First-principles data

* Ba5Er8Zn4O21 (I4/m): DFT (r2SCAN) rms vibrational amplitude of barium along a single axis at T = 298 K 0.081 Å, rms vibrational amplitude of erbium along a single axis at T = 298 K 0.062 Å, rms vibrational amplitude of zinc along a single axis at T = 298 K 0.072 Å, rms vibrational amplitude of oxygen along a single axis at T = 298 K 0.082 Å
* Nb7B4C4 (Immm): DFT (r2SCAN) rms vibrational amplitude of niobium along a single axis at T = 298 K 0.049 Å, rms vibrational amplitude of boron along a single axis at T = 298 K 0.061 Å, rms vibrational amplitude of carbon along a single axis at T = 298 K 0.058 Å
* Ca2BiVO6 (Cmc2_1): DFT (r2SCAN) rms vibrational amplitude of calcium along a single axis at T = 298 K 0.100 Å, rms vibrational amplitude of bismuth along a single axis at T = 298 K 0.083 Å, rms vibrational amplitude of vanadium along a single axis at T = 298 K 0.082 Å, rms vibrational amplitude of oxygen along a single axis at T = 298 K 0.106 Å
* Zn2WO4 (C2/c): r²SCAN+U rms vibrational amplitude of zinc along a single axis at T = 298 K 0.115 Å, rms vibrational amplitude of tungsten along a single axis at T = 298 K 0.066 Å, rms vibrational amplitude of oxygen along a single axis at T = 298 K 0.090 Å
* Ca(SCN)2·4H2O (P3_221): r²SCAN+rVV10 rms vibrational amplitude of calcium along a single axis at T = 298 K 0.133 Å, rms vibrational amplitude of carbon along a single axis at T = 298 K 0.148 Å, rms vibrational amplitude of oxygen along a single axis at T = 298 K 0.159 Å, rms vibrational amplitude of nitrogen along a single axis at T = 298 K 0.182 Å, rms vibrational amplitude of hydrogen along a single axis at T = 298 K 0.216 Å, rms vibrational amplitude of sulfur along a single axis at T = 298 K 0.158 Å
* La3NiAlS7 (P6_3): DFT (r2SCAN) rms vibrational amplitude of lanthanum along a single axis at T = 298 K 0.093 Å, rms vibrational amplitude of nickel along a single axis at T = 298 K 0.098 Å, rms vibrational amplitude of aluminum along a single axis at T = 298 K 0.091 Å, rms vibrational amplitude of sulfur along a single axis at T = 298 K 0.095 Å
* YMg2Ni9 (R-3m): DFT (r2SCAN) rms vibrational amplitude of yttrium along a single axis at T = 298 K 0.078 Å, rms vibrational amplitude of magnesium along a single axis at T = 298 K 0.086 Å, rms vibrational amplitude of nickel along a single axis at T = 298 K 0.074 Å
* D024 TiPd3 (P6_3/mmc): DFT (r2SCAN) rms vibrational amplitude of titanium along a single axis at T = 298 K 0.078 Å, rms vibrational amplitude of palladium along a single axis at T = 298 K 0.071 Å
* Pd7Cu (Fm-3m): DFT (r2SCAN) rms vibrational amplitude of palladium along a single axis at T = 298 K 0.077 Å, rms vibrational amplitude of copper along a single axis at T = 298 K 0.092 Å
* LaCuTe2 (P2_1/c): r²SCAN+rVV10 rms vibrational amplitude of lanthanum along a single axis at T = 298 K 0.100 Å, rms vibrational amplitude of copper along a single axis at T = 298 K 0.132 Å, rms vibrational amplitude of tellurium along a single axis at T = 298 K 0.098 Å
* ZrPtSi (Pnma): DFT (r2SCAN) rms vibrational amplitude of zirconium along a single axis at T = 298 K 0.059 Å, rms vibrational amplitude of platinum along a single axis at T = 298 K 0.062 Å, rms vibrational amplitude of silicon along a single axis at T = 298 K 0.064 Å
* Sr2HoMoO6 (P21/c): r²SCAN+U rms vibrational amplitude of strontium along a single axis at T = 298 K 0.090 Å, rms vibrational amplitude of holmium along a single axis at T = 298 K 0.062 Å, rms vibrational amplitude of molybdenum along a single axis at T = 298 K 0.057 Å, rms vibrational amplitude of oxygen along a single axis at T = 298 K 0.093 Å
* Ti2CN (R-3m): DFT (r2SCAN) rms vibrational amplitude of titanium along a single axis at T = 298 K 0.054 Å, rms vibrational amplitude of carbon along a single axis at T = 298 K 0.057 Å, rms vibrational amplitude of nitrogen along a single axis at T = 298 K 0.058 Å
* BaCaSn (P4/nmm): DFT (r2SCAN) rms vibrational amplitude of barium along a single axis at T = 298 K 0.139 Å, rms vibrational amplitude of calcium along a single axis at T = 298 K 0.114 Å, rms vibrational amplitude of tin along a single axis at T = 298 K 0.112 Å
* Sr2Mn(OH)6 (P21/c): r²SCAN+U rms vibrational amplitude of strontium along a single axis at T = 298 K 0.100 Å, rms vibrational amplitude of manganese along a single axis at T = 298 K 0.095 Å, rms vibrational amplitude of oxygen along a single axis at T = 298 K 0.115 Å, rms vibrational amplitude of hydrogen along a single axis at T = 298 K 0.169 Å
* α-CrPO4-type SrCo2Fe(PO4)3: r²SCAN+U rms vibrational amplitude of strontium along a single axis at T = 298 K 0.091 Å, rms vibrational amplitude of cobalt along a single axis at T = 298 K 0.075 Å, rms vibrational amplitude of iron along a single axis at T = 298 K 0.066 Å, rms vibrational amplitude of phosphorus along a single axis at T = 298 K 0.064 Å, rms vibrational amplitude of oxygen along a single axis at T = 298 K 0.083 Å